DFT results

monoclinic B4 Cd7 O12 (P21/c)
functional: r2SCAN
modulus of rigidity: 35 GPa
modulus of elasticity in tension: 94 GPa

tetragonal Y5Ni2Bi intermetallic (I4/mcm)
functional: r2SCAN
modulus of rigidity: 22 GPa
modulus of elasticity in tension: 59 GPa